DFT results

V_O defect in the interface region of GeO2 on Ge(001), 0.9 Å from interface 2 in a-GeO2, coordinated by 2 Ge by HSE (remark: one site in one model; this method missed its lab check) => 73Ge isotropic hyperfine interaction at the main spin-bearing atom, charge state +1 -161.6 MHz
Ge monovacancy near the interface between SiO2 and Ge(001), depth 4.9 Å in Ge (interface 1), site coordinated by 4 Ge by HSE (remark: one site in one model; this method missed its lab check) => 73Ge isotropic hyperfine interaction at the main spin-bearing atom, charge state -1 -159.1 MHz
interstitial O near the Ge(001)/HfO2 interface, 1.1 Å into the Ge from interface 1, the upper (001) face of Ge against HfO2, bonded to 2 Ge at charge +2, bonded to 1 Ge + 1 Hf at charge -2 by HSE (remark: one site in one model; this method missed its lab check) => 73Ge isotropic hyperfine interaction at the main spin-bearing atom, charge state +1 -202.5 MHz